DFT results

- Ru(0001) (bare) versus the hydroxylated monoclinic ZrO2(-111) surface (4.5 bridging OH groups per nm²), initial uptake of bis(ethylcyclopentadienyl)ruthenium after the inhibitor 3-hexyne (100 Pa; a full layer wherever it stays), under 10 Pa of precursor: transition-state theory on optB88-vdW//r²SCAN+rVV10 (no better than guessing on published processes) (remark: r2SCAN+rVV10 missed its lab check on sticking probabilities; first steps on ideal surfaces, not a film's selectivity; this approach missed its lab check on selectivity; uptake on Ru(0001) is rough; uptake on ZrO2 is rough) log10 of the relative uptake rate on Ru(0001) versus ZrO2 at 150 °C -4.5, log10 of the relative uptake rate on Ru(0001) versus ZrO2 at 250 °C -3.7, log10 of the relative uptake rate on Ru(0001) versus ZrO2 at 350 °C -3.0